Computed values

crystal & case & functional & C-I distance (breaking bond) [Å] & C-I Mayer bond order (breaking bond) & Mo-C distance (forming bond) [Å] & Mo-C Mayer bond order (forming bond) & Mo-I distance (forming bond) [Å] & Mo-I Mayer bond order (forming bond) \\
\hline
the transition state of the gas-phase oxidative addition Mo(CH2CHCHCH2)2 + CH3CH2I → Mo(CH2CHCHCH2)2(C2H5)I & singlet path & ωB97X-D3(BJ) & 2.13 & 0.98 & 2.97 & 0.10 & 2.73 & 0.55 \\